Calculated properties

Bi5SbTe9, sheet by PBEsol+D3(BJ) => hole mass (harmonic mean over directions) 1.427 m_e
lithium bismuthate (LiBiO3) (R-3c) by DFT-PBE (remark: doubtful) => hole mass (harmonic mean over directions) 0.553 m_e